{"formula": "Hf6O2N", "sg": "No. 162", "xc": "DFT-r2SCAN", "mass density [g cm⁻³]": 13.43, "E_hull (compound itself excluded from the hull) [meV/atom]": 46, "atomisation energy per atom [eV atom⁻¹]": 7.11, "total DOS at the Fermi energy [per eV per atom]": 0.24}
{"formula": "AlZn2LiS4", "sg": "No. 82", "case": "temperature: 600, bands: hse06, doping: 21", "xc": "r²SCAN's bands fitted to HSE06's (with spin-orbit coupling)", "HSE06+SOC band gap of the bands used (negative for band overlap) [eV]": 4.08}